According to PBEsol + harmonic transition-state theory on rescaled r2SCAN geometries and vibrations, interstitial carbon diffusion in Si3 Ti5 (P6₃/mcm) (in the fastest direction, along [001]) (remark: not checked against measurements; a lower path may have been missed) has a common logarithm of the diffusion constant in m² s⁻¹ at 100 °C of -54.7, a common logarithm of the diffusion constant in m² s⁻¹ at 400 °C of -33.0, a common logarithm of the diffusion constant in m² s⁻¹ at 800 °C of -23.0, a diffusion activation energy Q (from the slope of the Arrhenius plot at 400 °C) of 3.60 eV and a common logarithm of the diffusion frequency factor D₀ in m²/s at 400 °C of -6.1.

At the RPBE + harmonic transition-state theory on rescaled r2SCAN geometries and vibrations level, interstitial sulfur diffusion in Ru (P6₃/mmc) (in the fastest direction, within the (001) plane) (remark: not checked against measurements; the small cell strains the interstitial, raising its energy; the small cell strains the saddle, raising its energy; most of the impurity would be trapped at vacancies, so a measured diffusivity would be lower) shows a common logarithm of the diffusion constant in m² s⁻¹ at 100 °C of -18.0, a common logarithm of the diffusion constant in m² s⁻¹ at 400 °C of -12.7, a common logarithm of the diffusion constant in m² s⁻¹ at 800 °C of -10.3, a diffusion activation energy Q (from the slope of the Arrhenius plot at 400 °C) of 0.88 eV and a common logarithm of the diffusion frequency factor D₀ in m²/s at 400 °C of -6.2.